Simulation summary

cubic PbF2(111)/rhombohedral SbI3(0001) interface
functional: r²SCAN+rVV10
work per unit area to separate the interface into two free surfaces: 0.305 J/m2
smallest cross-interface atomic separation: 3.58 angstrom
interface dipole (ID): 0.160 eV

tetragonal WO3(001)/trigonal SrSb2O6(10-12) interface
functional: r²SCAN+rVV10
work per unit area to separate the interface into two free surfaces: 0.757 J/m2
smallest cross-interface atomic separation: 2.01 angstrom
interface dipole (ID): -0.356 eV

hexagonal MoS2(0001)/SnSe(100) (Pnma) interface
functional: r²SCAN+rVV10
work per unit area to separate the interface into two free surfaces: 0.363 J/m2
smallest cross-interface atomic separation: 3.38 angstrom
interface dipole (ID): 0.172 eV

α-W(110)/cubic ScPd3(110) interface
functional: r²SCAN+rVV10
work per unit area to separate the interface into two free surfaces: 4.28 J/m2
smallest cross-interface atomic separation: 2.51 angstrom
junction contact potential: 0.317 eV